Simulation summary

r2SCAN gives Sc6C2ON2 [C2/m] (remark: metallic, and in good metals electrons carry most of the heat) a bulk over shear modulus of 1.26, a longitudinal sound speed of 9.03 km/s, a transverse sound speed of 5.60 km/s, a mean sound speed of 6.17 km/s, a Debye temperature of 779 K and a minimum lattice thermal conductivity of 2.0 W/(m K). r2SCAN predicts that Fe4BiSb12 [Im-3] has a states at Fermi level with spin-orbit coupling of 0.32 per eV per atom. r2SCAN predicts that A-type Gd2O3 has an elastic constant (C11) of 248 GPa, an elastic constant (C12) of 143 GPa, an elastic constant (C13) of 98.6 GPa, an elastic constant (C33) of 171 GPa, an elastic constant (C44) of 79.8 GPa and an elastic constant (C14) of 45.0 GPa. r2SCAN predicts that orthorhombic Pd5PtAg6 [#71] has a formation energy of -0.05 eV per atom. r²SCAN+rVV10 predicts that monoclinic Sr2In2Bi2As [#12] has a states at Fermi level with spin-orbit coupling of 0.27 per eV per atom. r²SCAN+rVV10 gives orthorhombic Ag2HgSnS4 [#31] a bulk over shear modulus of 4.81, a longitudinal sound speed of 3.64 km/s, a transverse sound speed of 1.47 km/s, a mean sound speed of 1.66 km/s, a Debye temperature of 171 K and a minimum lattice thermal conductivity of 0.44 W/(m K). r2SCAN predicts that tetragonal CaAg2O4 [#88] has an electron effective mass of 1.90 electron masses. HSE06 gives Sr-hardystonite (Sr2ZnSi2O7) a calculated least direct gap of 6.23 eV and a calculated band gap with spin-orbit coupling of 5.81 eV. r²SCAN+rVV10 shifted to the HSE06 gap predicts that monoclinic K2Sc2SnSe6 [#12] has a calculated onset above band gap of 0.39 eV, an onset of direct absorption at 10 per μm of 2.16 eV, a direct absorption at 589 nm of 9.1 per μm and an efficiency of an ideal solar cell 0.5 μm thick by direct absorption of 19.6 %. r2SCAN predicts that cubic Fr2RbInF6 [#225] has an electrons per atom (filled shells, F 2p) of 5.7 and a band centre from the valence band top (filled shells, F 2p) of -0.74 eV. r²SCAN+rVV10 gives monoclinic Na2PSe2S [#12] a field gradient Vzz (P) of -0.49 ×10²¹ V/m², a field gradient's asymmetry (P) of 0.78, a field gradient Vzz (Se) of 47.7 ×10²¹ V/m², a field gradient's asymmetry (Se) of 0.16, a field gradient Vzz (S) of 19.6 ×10²¹ V/m² and a field gradient's asymmetry (S) of 0.15. r2SCAN gives monoclinic Sc12C5O [#12] an elastic constant (C44) of 18.5 GPa, an elastic constant (C55) of 18.6 GPa, an elastic constant (C66) of 78.7 GPa, an elastic constant (C15) of 11.9 GPa, an elastic constant (C25) of -11.8 GPa and an elastic constant (C35) of 0.0 GPa. r²SCAN+U shifted to the HSE06 gap predicts that KNiAl2(PO4)3·2H2O [C2/c] has a refractive index at long wavelengths of 1.57, an electronic permittivity of 2.46, a refractive index at 589 nm of 1.58, a birefringence at long wavelengths of 0.031, a birefringence at 589 nm of 0.032 and a Abbe number of 82. r²SCAN+U gives BiMnO3 [P21/c] a volume of 12.3 Å³ per atom. r²SCAN+rVV10 shifted to the HSE06 gap predicts that C3H9N3O3 [P-1] has a refractive index at long wavelengths of 1.55, an electronic permittivity of 2.41, a refractive index at 589 nm of 1.57, a birefringence at long wavelengths of 0.217, a birefringence at 589 nm of 0.232 and a Abbe number of 49. r²SCAN+U gives rhombohedral RbTl2PuI6 [#146] a volume of 50.0 Å³ per atom. r2SCAN gives Hf4CoRu3 [Pmmm] a log moment slope with log volume of 1.85 and a hydrostatic bulk modulus of 193 GPa. r2SCAN gives Ir-193 Moessbauer spectrometry of tetragonal Y2NbIr4Ge3 [#115] a mean isomer shift against Ir metal of 0.39 mm/s. r2SCAN predicts that orthorhombic YNi5Si2 [#71] has a field gradient Vzz (Y) of -4.53 ×10²¹ V/m², a field gradient's asymmetry (Y) of 0.28, a field gradient Vzz (Si) of 1.99 ×10²¹ V/m² and a field gradient's asymmetry (Si) of 0.23. r2SCAN gives tetragonal Ni6SiSb [#123] a states at Fermi level with spin-orbit coupling of 0.46 per eV per atom. r2SCAN gives monoclinic U2PtSi2 [#12] an electrons per atom (filled shells, U 6d) of 2.8, a band centre from the Fermi level (filled shells, U 6d) of -3.02 eV, an electrons per atom (filled shells, U 5f) of 3.0, a band centre from the Fermi level (filled shells, U 5f) of -0.79 eV, an electrons per atom (filled shells, Pt 5d) of 8.8 and a band centre from the Fermi level (filled shells, Pt 5d) of -4.53 eV. r2SCAN gives VRuPd [Cmc21] a states at the Fermi level of 0.66 per eV per atom. r2SCAN gives tetragonal HfZn2In [#123] a mean interband ε2 from 800 to 2500 nm of 18. r²SCAN+rVV10 gives monoclinic AgSn2GeTe4 [#10] a states at Fermi level with spin-orbit coupling of 0.26 per eV per atom.